1. K4FeO4 (space group P-1): r2SCAN+U E_form -1.6 eV per atom
2. La5Mg4Ag4 (space group I4/m): r2SCAN meta-GGA 5d orbital population per La atom (occupied states) 2.4, centre of gravity of the occupied La 5d states with respect to the Fermi energy -1.27 eV, 4f orbital population per La atom (occupied states) 0.1, centre of gravity of the occupied La 4f states with respect to the Fermi energy -1.18 eV, 4d orbital population per Ag atom (occupied states) 9.8, centre of gravity of the occupied Ag 4d states with respect to the Fermi energy -5.18 eV
3. Ba2CoF6 (space group I4/mmm): HSE06 hybrid DFT maximum absolute site-projected moment within Co spheres 2.60 μB
4. La6NiRu2 (space group C2/m): r2SCAN meta-GGA average QTAIM atomic volume of La 31.8 Å^3, average QTAIM atomic volume of Ni 27.5 Å^3, average QTAIM atomic volume of Ru 32.0 Å^3
5. YbPtAs (space group P6_3/mmc): r2SCAN meta-GGA D(E_F) 1.39 per eV per atom
6. RbLiCrO4 (space group P6_3): r2SCAN meta-GGA E_form -2.2 eV per atom
7. Cs4La3YO8 (space group R-3m): r2SCAN meta-GGA electric field gradient V_zz at La 22.5 ×10²¹ V/m², η_Q(La) 0.19, absolute value of eQV_zz/h at the lanthanum nucleus 112 MHz, frequency of the uppermost La NQR line 23.9 MHz, electric field gradient V_zz at Y 8.19 ×10²¹ V/m², η_Q(Y) 0.00
8. V3Mn2Fe (space group P4/mmm): r2SCAN meta-GGA ω_p 4.47 eV, root-mean-square Fermi velocity 4.38 ×10⁵ m/s, resistivity–mean free path product (ρλ) 12.7 ×10⁻¹⁶ Ω m², minimum plasma energy ħω_p 4.43 eV, maximum plasma energy ħω_p 4.56 eV, product of bulk resistivity and mean free path (ρ_0λ) along the optimal axis 12.5 ×10⁻¹⁶ Ω m²
9. TiV2Ir (space group P4_2/mmc): r2SCAN meta-GGA shortest V–V distance 2.38 Å, shortest Ti–Ti distance 2.45 Å, nearest-neighbour bond length d(V–Ir) 2.68 Å
10. ScHfCo2 (space group P4/mmm): r2SCAN meta-GGA E_form -0.4 eV per atom
11. Sc2NiPtC (space group P4/mmm): r2SCAN meta-GGA 2p orbital population per C atom (occupied states) 3.6, centre of gravity of the occupied C 2p states with respect to the Fermi energy -3.71 eV
12. TiTaRh6 (space group P4/mmm): r2SCAN meta-GGA CIELAB lightness 83, a* (CIELAB colour) 3, b* value -1, C* (CIELAB color) 3
13. Rb2ThO3 (space group C2/m): r2SCAN meta-GGA calculated energy gap 4.0 eV
14. In7SnBi2 (space group P-1): r2SCAN+rVV10 density of states at the Fermi level with spin-orbit coupling 0.45 per eV per atom
15. Ba2Cd2O2TeS (space group P3m1): r2SCAN+rVV10 shifted to the HSE06 gap refractive index perpendicular to the c axis at 589 nm 2.44, n_c(589 nm) 2.28
16. YZrB4 (space group P6/mmm): r2SCAN meta-GGA atomic volume 11 Å3/atom